First-principles data

AgPt₂Pd₂Ba (space group Imm2, No. 44)
functional: GGA-PBEsol
heat of formation: -0.3 eV atom⁻¹

NbAsS (space group Immm, No. 71)
functional: GGA-PBEsol
volume: 17 Å3/atom

TiMo2VSi4 (space group Pmm2)
functional: HSEsol+SOC
density of states within about 0.2 eV of the Fermi energy: 0.395 states/eV per atom

MgRuIrGe (space group F-43m)
functional: PET-OMat-S (machine-learned potential)
volume: 14 Å3/atom